Simulation summary

MnRh2ZnSb (space group I4/mmm) was studied in r²SCAN, where its density equals 9.08 g/cm³, its energy above competing phases equals 20 meV/atom, its cohesive energy equals 4.10 eV/atom and its states at Fermi level equals 0.30 per eV per atom. Within r²SCAN, As2 Ni1 Pr1 (space group P2₁/m) is found to have a density of 7.28 g/cm³ and a states at Fermi level of 0.797 per eV per atom. Within r²SCAN, the (-311) surface of Dy15AsO24 (space group P1) is found to have a surface energy of 1.1 J/m2. Within r2SCAN+rVV10, Ru1 Si1 Sr1 (space group P4/nmm) is found to have a formation energy of -0.6 eV/atom. Within r²SCAN, La1 Pb4 Te5 (space group I4/mmm) is found to have a calculated band gap of 0.0 eV. Ca2Y4NiGaGe4 (space group P21/m) was studied in r²SCAN, where its volume equals 23 Å³/atom. Cu3 O4 V1 (space group Pnnm) was studied in r2SCAN+U, where its volume equals 11 Å³/atom. Within r²SCAN, Au2Ti7N6 (space group P-3m1) is found to have a volume of 11 Å³/atom. Within r²SCAN, Be2 Ge1 N4 Si1 (space group Pmn2₁) is found to have a formation energy of -1.1 eV/atom. Within r²SCAN, Au1 B3 Sc2 (space group P3̄m1) is found to have a shear modulus of 108 GPa and a Young's modulus of 264 GPa. Within r²SCAN, Co18 Fe6 Na3 P14 Si1 (space group Cmm2) is found to have a largest atomic moment of 2.33 μB, a magnetisation of 0.00 T, a size of the spin polarisation at Fermi level of 0.00 % and a lead of parallel spins over the best other order of -24 meV per magnetic atom. the Ga1 Pt2 (100) surface (space group Fm3̄m) was studied in r²SCAN, where its surface energy equals 1.7 J/m2.